Formula & Space group & Method & Remark & Result \\
\hline
CdGeN$_{2}$ & No. 33 & DFT-r2SCAN & without LO-TO splitting & highest optical phonon frequency at Γ 806 cm-1 \\
Ba3ReN4F & I4/mcm & DFT-r2SCAN & - & formation energy per atom -1.58 eV/atom \\
NaHoS$_{2}$ & No. 166 & DFT-HSE06 & 4f levels left out & calculated energy band gap 3.10 eV \\
BaAu$_{4}$Cd$_{2}$ & No. 58 & DFT-r2SCAN & - & net magnetization 0.00 μB/atom \\